Calculated properties

r2SCAN meta-GGA run on excess nitrogen atom in a-Al60Ti40, in one cell, at the most stable site, with nearby atoms Ti 1.94, Ti 1.98, Ti 2.11, Ti 2.12, Ti 2.14 Å away (remark: a learned potential made the glass) finished: vibrational frequency of N in the fixed host (lowest of three modes) = 299 cm⁻¹, vibrational frequency of N in the fixed host (middle of three modes) = 430 cm⁻¹, vibrational frequency of N in the fixed host (highest of three modes) = 633 cm⁻¹
rev-vdW-DF2 run on saddle-point configuration for an inward N hop at the Mo(111) surface, the most weakly bound atom of an adsorbed layer of 5.8 N atoms/nm² (3 per cell), with the others left on the surface, between its most stable site on the surface and that up to 2.15 Å deep finished: vibrational frequency of N in the fixed host (lower of two modes across the path) = 644 cm⁻¹, vibrational frequency of N in the fixed host (higher of two modes across the path) = 673 cm⁻¹